Q: What does r2SCAN+rVV10 give for one CH4 molecule on free-standing monolayer h-BN with a six-atom hole (one ring) whose 6 rim atoms each carry one H (at the transition state for passing through) (remark: within the noise)?
A: The magnitude of the imaginary frequency along the path for a fixed sheet is 94 cm^-1.